When trigonal GaAlNP (11-20) (space group P3m1, trigonal) (7.1 Å thick film) is calculated with RPBE (remark: doubtful: it includes the strain energy of another functional's geometry), the surface energy is 0.37 J m-2. We ran r2SCAN+D3(BJ) on monoclinic Sc3AlN4 (010) (space group C2/m, monoclinic) (4.6 Å thick film) (remark: doubtful: it includes the strain energy of another functional's geometry) and found that its surface energy is 3.45 J m-2. We ran PET-OMat-S (machine-learned potential) on tetragonal Hf8Al3Ge (space group P422, tetragonal) and found that its bulk modulus B_0 is 114 GPa. We ran MACE-MPA-0 (machine-learned potential) on monoclinic CaMgH4 (001) (space group P2_1/m, monoclinic) (12.0 Å thick film) and found that its surface energy is 0.22 J m-2. As measured, SiO2 (phase not stated) has a band gap of 9.0 eV (300 K). We ran HSE06@PBE on orthorhombic tridymite (SiO2) (space group C222_1, orthorhombic) and found that its calculated electronic band gap is 7.42 eV. When Al replacing Sn (Al_Sn) in vacancy-ordered double perovskite Cs2SnCl6 (space group Fm-3m, cubic) (1 in every 4 substituted) is calculated with r²SCAN, the total magnetic moment per cell is 1 Bohr magnetons and the maximum spin magnetic moment on a single atom is 0.117 Bohr magnetons. We ran HSE06 on a neutral W-site vacancy (V_W) in a sheet of WS2 (simulation box of 36 atoms) and found that its calculated largest gap near E_F is 0.964 eV and its calculated E_LUMO − E_HOMO is 0.751 eV. When a neutral Mg-site vacancy (V_Mg) in orthorhombic Mg2ZnS3 (space group Immm, orthorhombic) (simulation box of 30 atoms) is calculated with GGA-PBE, the mean radial displacement of the defect's first coordination shell (positive outward) is 0.106 Å and the largest atomic shift in the host crystal is 0.253 Å.